At the ωB97X-D3(BJ) level, gaseous C2H5I⁻ (doublet, in loosely held pieces, anion of: iodoethane) shows a shortest C-H distance of 1.084 Å and a C-C distance of 1.487 Å.
At the PBE0-D3(BJ) level, gaseous HiPr-amd (HiPr-amd: N,N'-diisopropylacetamidine) shows a shortest C-H distance of 1.090 Å, a longest C-H distance of 1.10 Å, a shortest C-C distance of 1.510 Å, a longest C-C distance of 1.52 Å, a shortest C-N distance of 1.270 Å and a longest C-N distance of 1.45 Å.
According to ωB97X-D3(BJ), gaseous AcOEt⁻ (doublet, in loosely held pieces, anion of: ethyl acetate) (remark: the ion is at best metastable) has a shortest C-H distance of 1.097 Å, a shortest C-C distance of 1.491 Å and a shortest C-O distance of 1.257 Å.
According to PBE0-D3(BJ), gaseous dmbd (dmbd: 2,3-dimethylbutadiene) has a shortest C-H distance of 1.080 Å, a longest C-H distance of 1.09 Å, a shortest C-C distance of 1.340 Å and a longest C-C distance of 1.50 Å.